Calculated properties

Compound; Space group; System; Functional; Remark; Result
melt-quenched amorphous InGaZnO4 (quench rate 3 K/ps); -; "O atom (bonded to 1 In, 1 Ga and 1 Zn; 2.54 Å from the defect) at an O vacancy with one H 2.2 Å away (charge -1; as H on metal; the missing O was bonded to 1 In, 1 Ga and 2 Zn; the metals nearest to the vacant site are Ga at 1.7 Å, Zn at 1.8 Å, Zn at 2.3 Å, In at 2.4 Å and Zn at 2.9 Å)"; DFT-r2SCAN; "such values missed their lab check; a learned potential made the glass; metals trap two of the electrons, and in HSE06 such forms are almost never as stable as charge +1"; "¹⁷O NMR quadrupolar coupling parameter C_Q 5.21 MHz; quadrupolar asymmetry 0.75"
hydroxylated α-Al2O3(0001), with 15.3 bridging OH per nm²; -; "C atom (in a molecule with no bond to the surface; bonded to 3 H and Pt; one of 3 alike) of intact adsorbed Pt(MeCp)Me3, coverage 0.73 per nm²"; HSE06 ΔSCF on r2SCAN+rVV10 geometries; its lab check passed, but had no case like this; E_B(C 1s) (adsorbate-free surface E_vac = 0, calibrated to one experimental line) 288.63 eV
Ru_Sc substitutional defect at the Σ11 (113)/[1-10] symmetric tilt GB in L1₂ Al3Sc; -; solute concentration per unit boundary area: 1.81 nm⁻²; LAK + Landauer transport; "the same calculation in r2SCAN missed its lab check on pure metals' clean boundaries; may not be converged"; "additional specific resistance due to the solute 0.26 fΩ m²; RA product 2.03 fΩ m²; mean electron reflection probability 53.7 %; area-normalized Landauer conductance 0.2644 ×10¹⁵ S/m²"
elementary step HCOOH* → CHOH* + O* on the Ru(10-15) surface precovered by 1.2 chd nm⁻²; -; 1.69 nm² cell, chd: 1,3-cyclohexadiene; harmonic transition-state theory on optB88-vdW//rev-vdW-DF2; "the same calculation in rev-vdW-DF2 missed its lab check on clean surfaces' barriers; any barrier to entering the layer is left out"; base-10 logarithm of the reaction probability per incident gas molecule at 300 °C, if not blocked by the layer -0.3
hafnium oxide; Pca21; carbon-carbon pair (CO–CO), charge -1, spin 1/2, on the O site with 4 Hf at a mean 2.18 Å and the O site with 4 Hf at a mean 2.18 Å, about C1 symmetry, nucleus: Hf with 5 O at 2.07 to 2.22 Å and 2 C at 2.14 to 2.18 Å, 2.18 Å from the atom with the most spin; DD-PBE0 on HSE06 geometries; the electron may be partly the host's own; N↑ − N↓ in the atom's Voronoi cell -0.008 electrons
dititanium nitride; P42/mnm; He_i diffusion, He surrounded by 4 Ti and 3 N at the rate-determining saddle point for three-dimensional diffusion; DFT-r2SCAN; -; "He Bader charge -0.15 e; volume of the He atom's Bader basin 3.8 Å³"
shorted FeCAP made of (001)-oriented Pca21 Hf0.5Zr0.5O2 and W(110) electrodes; -; 8 cation planes thick, ordered alloy, bcc W strained to fit the film, abrupt single-domain model, polarization counted from cubic fluorite, with Mo in place of all the outermost cations and 1 O added for each outermost cation at its top interface, at the top electrode; spin-polarized r2SCAN+rVV10 on geometries relaxed without spin; "the same calculation in r2SCAN+rVV10 missed its lab check; sensitive to spin; includes any change in the interface's bonding"; change in electron Schottky barrier height on polarization reversal (P away from minus toward the electrode) 0.28 eV
alpha-quartz germanium dioxide; -; vacancy-hydrogen pair (V_O–H_i), charge +1, C1 symmetry, atom: the defect's H, with 1 O as neighbours; DFT-r2SCAN; -; "Einstein wavenumber ν̃_E in the stiffest direction with the remaining atoms held fixed 3108 cm-1; middle principal Einstein frequency of the atom with the rest of the lattice held fixed 1221 cm-1; Einstein wavenumber along the softest principal axis (all other atoms fixed) 702 cm-1"
surface reaction CH3OH_ads → CH2OH_ads + H_ads on Mo(321) with 6.3 × 10¹⁴ cm⁻² of preadsorbed I; -; periodic surface cell of 1.11 square nanometres; r2SCAN+rVV10//rev-vdW-DF2; not checked against measurements; energy change of the surface reaction, each species adsorbed on its own -0.11 eV
alpha-quartz silica; P3221; germanium-magnesium pair (GeSi–MgSi), charge -1, spin 1/2, about C1 symmetry, nucleus: Si with 4 O at 1.61 to 1.62 Å, 5.78 Å from the atom with the most spin; r2SCAN on HSE06 geometries; HSE06, which gave the structure, may spread the hole too far; N↑ − N↓ in the atom's Voronoi cell 0.000 electrons
c-indium oxide; -; titanium-zinc pair (TiIn–ZnIn), charge +1, spin 1/2, on the In site with 6 O at a mean 2.19 Å and the In site with 6 O at a mean 2.19 Å, about C1 symmetry, nucleus: In with 6 O at 2.12 to 2.29 Å, 4.79 Å from the atom with the most spin; r2SCAN on HSE06 geometries; "a lower, rearranged state exists; the isotropic part lacks core polarization"; "A_iso(¹¹⁵In) -64.1 MHz; anisotropic ¹¹⁵In hyperfine interaction constant b (A∥ = a + 2b) 2.12 MHz"
(0001) surface of β-Si3N4 covered with NH2 (6.0 nm⁻²) and NH (6.0 nm⁻²); -; "reaction N-H* + N-B(NH2)2* → (N)2B(NH2)* + NH3 (condensation; following N-H* + BCl3 → N-BCl2* + HCl and then N-BCl2* + NH3 → N-BCl(NH2)* + HCl and then N-BCl(NH2)* + NH3 → N-B(NH2)2* + HCl; the grafted B is bonded to one NH of the surface), computational cell spanning 1.50 nm^2"; HSE06-D3(BJ)//r2SCAN+rVV10 with a CCSD(T) cluster correction; "not checked against measurements; includes a rearrangement after desorption"; gaseous product desorption energy -0.10 eV
otherwise H-covered 3C-SiC(001)-2×1; -; "reaction SiH3* → SiH2* + H* (decomposition of an adsorbed fragment; the group's H moves to a surface Si atom that is bonded to its site) at the two atoms of one dimer (Si-SiH3 and bare Si), 1.52 nm² cell"; ωB97M-V//r2SCAN+rVV10; r2SCAN+rVV10 missed its lab check on barriers; "E_a 1.30 eV; reverse activation energy 1.27 eV"
rutile GeO2 (P42/mnm) with Zr/(Zr+Ge) = 4.17% (1.5×10²¹ cm⁻³); -; periodic dopants in the neutral charge state, lattice vectors of the r2SCAN-relaxed undoped host, spin-orbit effects omitted; LAK on r2SCAN geometries; not checked against measurements; number of mobile carriers per dopant in the bands of the host 0.00
aqueous [Y(NH2O)(H2O)6]²⁺; -; "distorted dodecahedral, singlet, ligand bound by 1 O on N and 1 amine N; ligand, in any protonation state: hydroxylamine"; B3LYP-D4/C-PCM with no outer waters; -; "O–H bond length for the most positively charged H 0.971 Å; zero-point vibrational energy 454.2 kJ/mol; coordination number of yttrium 8"
HZO; Pc; magnesium-tungsten pair (MgHf–WHf), polar orthorhombic phase, Hf and Zr in alternate (001) planes, charge -2, spin 1, about C1 symmetry, nucleus: Zr with 7 O at 2.03 to 2.26 Å, 3.4 Å from the atom with the most spin; DFT-HSE06; not checked against measurements; "quadrupole interaction constant eQV_zz/h for zirconium-91 -19.6 MHz; η_EFG 0.82"
amorphous In-Ga oxide (In:Ga = 1:5); -; "O atom (of a hydroxyl; neighbours Ga at 2.00 Å (which has 5 O), In at 2.23 Å (6 O), Ga at 2.26 Å (6 O); H at 0.981 Å; 0.98 Å from the defect) at interstitial H (charge +1; as a hydroxyl; nearest metals Ga at 2.4 Å, Ga at 2.6 Å, Ga at 2.7 Å, In at 2.8 Å and In at 2.9 Å)"; LAK with a full core hole on r2SCAN geometries; "such values missed their lab check; a learned potential made the glass"; "O K-edge XANES onset shift (same atom, with defect minus without) 1.85 eV; shift in the center of gravity of the O K-edge absorption relative to the same atom without the defect 0.73 eV"
a single Cr adatom at a B step (with a triangular microfacet) of Au(111); -; -; transition-state theory on PBEsol with r2SCAN+rVV10's prefactor; "the same calculation in r2SCAN+rVV10 missed its lab check on barriers; the prefactor is assumed, and may be tenfold off"; "push-out rate per path for descending the step at 25 °C 8.5e+09 s⁻¹; push-out rate per path for descending the step at 100 °C 2.6e+10 s⁻¹; push-out rate per path for descending the step at 250 °C 9.1e+10 s⁻¹"
amorphous Mo36Si54O10; -; melt-quenched; r2SCAN on PBEsol geometries; "its elements have begun to separate, so it may depend on the cell's size; a learned potential made the glass"; total DOS per atom at the Fermi energy 0.40 states/(eV atom)
oxygen vacancy near the GeO2/Ge(001) interface; -; 0.6 Å into the amorphous GeO2 from interface 1, total charge 0, reaction: among the atoms of Ge-Ge + NH3, a step that breaks N-H and forms Ge-H; HISS + transition-state theory with a kT/h prefactor; "one path at one site in one model; a more direct path may be much lower; an end point may not be fully relaxed; the path dips below its start; not checked against measurements"; "log10(k_forward [s⁻¹]), ZPE included, at 125 °C 10.7; log10(k_forward [s⁻¹]), ZPE included, at 400 °C 11.8"
the reaction CH3CCHCCH2* → CH2CCHCCH2* + H* on Al-terminated RuAl(100) precovered with 7.4 Al per nm²; -; 1.07 nm² cell; harmonic transition-state theory on optB88-vdW//rev-vdW-DF2; the same calculation in rev-vdW-DF2 missed its lab check on clean surfaces' barriers; "log10(k_1/s⁻¹), forward step, T = 200 °C -0.3; log10(k_1/s⁻¹), forward step, T = 300 °C 1.9; log10(k_1/s⁻¹), forward step, T = 400 °C 3.4; base-10 logarithm of the per-site reverse rate constant in s⁻¹ at 300 °C and unit coverages 2.9"
gallium nitride; -; indium-manganese pair (InGa–MnGa), charge +2, spin 1, about C1 symmetry, nucleus: Ga with 4 N at 1.92 to 2.05 Å, 3.19 Å from the atom with the most spin; DD-PBE0 on HSE06 geometries; the isotropic part lacks core polarization; "gallium-69 contact hyperfine constant 24.4 MHz; b(⁶⁹Ga) (axial hf term, A∥ = a + 2b) 2.08 MHz"
a-GaZnO (Ga:Zn = 5:1); -; Zn atom (bonded to 4 O at 1.91 to 2.04 Å), pristine structure from quench run 4; HSE06 on r2SCAN geometries; "such values missed their lab check; a learned potential made the glass"; nuclear quadrupole coupling constant C_Q of ⁶⁷Zn 37.5 MHz
ruthenium dioxide; P42/mnm; Cl_i diffusion, parallel to [001], the direction of highest diffusivity, in Cl2 gas at 1 bar, treated as a dilute solid solution with no compound phases, at equilibrium Cl replaces one O and pushes it off its site; r2SCAN+rVV10 + harmonic transition-state theory on rescaled r2SCAN geometries and vibrations; "not checked against measurements; run without spin, though r2SCAN would give the crystal moments; one saddle of the network is mostly a move of host atoms, with an assumed prefactor; an unconverged hop may be higher; reaching this path from the most stable site may cost more"; "log₁₀[Φ/(atoms m⁻¹ s⁻¹)] at 100 °C -62.6; log₁₀[Φ/(atoms m⁻¹ s⁻¹)] at 400 °C -27.0; log₁₀[Φ/(atoms m⁻¹ s⁻¹)] at 800 °C -10.4"